DFT results

According to GGA-PBEsol, SrCa3Pt2Pd [R3m, rhombohedral] has an average volume per atom of 24 Å^3/atom.
According to GGA-PBEsol, VRu4Si3 [P4/mmm, tetragonal] has an average volume per atom of 12 Å^3/atom.
At the PET-OMAD-S (machine-learned potential) level, Hf4Cu3AgGe8 [I-42m, tetragonal] shows an average volume per atom of 16 Å^3/atom.
At the PET-MAD-S 1.6 (machine-learned potential) level, TaVWMo [Cmmm, orthorhombic] shows an average volume per atom of 16 Å^3/atom.